{"compound": "Ta₂S", "system": "atomically thin sheet", "method": "HSE06 hybrid DFT", "calculated ε(lowest unoccupied) − ε(highest occupied) [eV]": 0.000}
{"compound": "Ra2CdBi2", "space_group": "Ibam", "system": "neutral Cd interstitial, 30-atom cell", "method": "HSE06 hybrid DFT", "calculated ε(lowest unoccupied) − ε(highest occupied) [eV]": 0.000}